DFT results

hexagonal lanthanum oxide, lead atom occupying a lanthanum lattice site, Δμi = 0 for all elements, relative to the elemental phases by hybrid DFT (HSE06) (remark: a hybrid suits this metal reservoir poorly; not checked against measurements) -> defect formation energy with EF halfway between the VBM and CBM 6.26 eV, q minimizing the formation energy E_f(q) at EF = Eg/2 above the VBM -1 e, E_f(q = +1, EF = E_VBM) 5.36 eV, E_f(q = -1, EF = E_VBM) 8.90 eV
amorphous InGaZnO4, In atom (neighbours O at 2.03, 2.16, 2.22 and 2.32 Å; H at 1.89 and 2.45 Å; nearest metal In at 3.13 Å; 1.89 Å from the defect) at an O vacancy holding two H (charge 0; as two H on metals; the missing O was bonded to 2 In and 1 Zn; nearest metals In at 2.0 Å, In at 2.4 Å, Zn at 3.2 Å, Ga at 3.3 Å and Ga at 3.6 Å) by LAK ΔSCF on r²SCAN geometries (remark: not checked against measurements; a learned potential made the glass) -> In 3d XPS binding energy shift vs. the mean over In atoms in the defect-free film 0.06 eV